{"compound": "alpha-germanium", "system": "tin–sulfur defect pair (Sn_Ge–S_Ge), lowest-energy structure taken separately for each charge", "method": "DD-r2SCAN", "V_rel (q = +1, E_F = VBM) [Å³]": 15.8, "relaxation volume ΔV_rel of the +1 charge state, Fermi energy at the conduction band edge [Å³]": 23.5, "change in formation energy per unit tensile biaxial strain in the (001) plane for charge state +1 with the Fermi level at the valence band maximum [meV/%]": -95, "strain derivative of the defect formation energy for uniaxial stress along [110] (tensile strain positive), charge state +1, E_F at the VBM, minimum over defect orientations [meV/%]": -61, "max ∂E_form/∂ε for [110] uniaxial stress, tension positive, maximum taken over orientations, charge state q = +1, ε_F = VBM [meV/%]": -32}